DFT results

With PBEsol, we obtain for Ca6As2Cl3Br3 [Pmmm] (-4.5% biaxial strain in the (001) plane) a longest distance from Br to its first shell of neighbours of 2.929 Å and a strain normal to the (001) plane of 1.214 %.
With PBEsol0, we obtain for hexagonal InBaBO₃F₂ [P6̄2c, No. 190] a calculated smallest direct gap of 6.677 eV.